Crystal	Symmetry	Case	Functional	Result
monoclinic CdZn3SeS2Te	Cm	-	Stillinger-Weber (force field)	transverse speed of sound in a polycrystal 2.653 km/s; elastic Debye temperature 305.5 K
orthorhombic ZnCu2SiS2Se2	Fmm2	under an applied pressure of 2 GPa	rev-vdW-DF2	volume 19.2 Å³ per atom